Computed values

La2CCl (R-3m) by r2SCAN -> E_p,mid/E_p,max of the three principal plasma energies 1, fraction of incident solar radiation absorbed by a flat surface 65 %, luminous transmittance in daylight (10 nm film) 66 %, plasmonic quality factor −ε_1/ε_2 at 633 nm 0.00, reflectance R at λ = 633 nm 24 %, polarization contrast in reflectance at 633 nm 10 points
Zn3Pd5Sr4 (P-6m2) by Meep, on r²SCAN -> 248 nm extinction ratio as a wire-grid polarizer 11.4 dB, wire grid polarizer transmission (248 nm) 36 %
InGaAsP (R3m) by HSE06 -> formation energy from the elements -0.35 eV atom⁻¹
K4GeSe4 (Pnma) by r2SCAN -> electronic part of the relative permittivity (ε_el) 3.53